Computed values

r2SCAN run on a-Ga-Zn-O (cation ratio Ga:Zn = 1:2), O atom (neighbours Ga at 1.83 Å (which has 4 O), Zn at 1.91 Å (4 O), Zn at 1.95 Å (4 O); 3.77 Å from the defect) at an O vacancy holding one H (charge -1; as H on metal; the missing O was bonded to 4 Zn; nearest metals Zn at 1.8 Å, Zn at 1.8 Å, Zn at 2.0 Å, Zn at 2.2 Å and Ga at 3.1 Å) (remark: not checked against measurements; a learned potential made the glass; it may ionize in a larger cell; metals trap two of the electrons, and in HSE06 such forms are almost never as stable as charge +1; without the cell's charged background, about 0.2 eV higher per unit of positive charge; with the core hole its sign may differ) finished: O 1s XPS binding energy shift (initial-state approximation) referenced to the mean of all O sites in the defect-free film = -0.76 eV, defect-induced initial-state shift in the O 1s binding energy of the same atom = -0.49 eV
r2SCAN run on amorphous In-Ga oxide (In:Ga = 1:1), O atom (bonded to 5 In; 3.68 Å from the defect) at an O vacancy (charge +2; the missing O was bonded to 2 In and 2 Ga; nearest metals Ga at 2.0 Å, Ga at 2.1 Å, In at 2.4 Å, In at 2.5 Å and Ga at 3.2 Å) (remark: not checked against measurements; a learned potential made the glass; without the cell's charged background, about 0.2 eV higher per unit of positive charge; with the core hole its sign may differ) finished: O 1s XPS binding energy shift (initial-state approximation) referenced to the mean of all O sites in the defect-free film = 0.36 eV, defect-induced initial-state shift in the O 1s binding energy of the same atom = 0.16 eV
r2SCAN run on a-Ga-Zn-O (cation ratio Ga:Zn = 5:1), O atom (bonded to 2 Ga; 2.50 Å from the defect) at an O vacancy holding one H (charge -1; as H on metal; the missing O was bonded to 3 Ga; nearest metals Ga at 1.8 Å, Ga at 1.8 Å, Ga at 1.9 Å, Zn at 3.6 Å and Ga at 3.6 Å) (remark: not checked against measurements; a learned potential made the glass; metals trap two of the electrons; without the cell's charged background, about 0.2 eV higher per unit of positive charge; with the core hole its sign may differ) finished: O 1s XPS binding energy shift (initial-state approximation) referenced to the mean of all O sites in the defect-free film = -0.99 eV, defect-induced initial-state shift in the O 1s binding energy of the same atom = -0.02 eV
r2SCAN run on amorphous indium gallium zinc oxide with an atomic ratio of In:Ga:Zn = 1:3:2, O atom (bonded to 1 In, 1 Ga and 1 Zn; 2.62 Å from the defect) at an O vacancy (charge +2; the missing O was bonded to 1 In, 1 Ga and 2 Zn; nearest metals Ga at 1.9 Å, Zn at 2.3 Å, Zn at 2.3 Å, In at 2.8 Å and Zn at 3.4 Å) (remark: not checked against measurements; a learned potential made the glass; without the cell's charged background, about 0.2 eV higher per unit of positive charge; with the core hole its sign may differ) finished: O 1s XPS binding energy shift (initial-state approximation) referenced to the mean of all O sites in the defect-free film = -0.16 eV, defect-induced initial-state shift in the O 1s binding energy of the same atom = 0.29 eV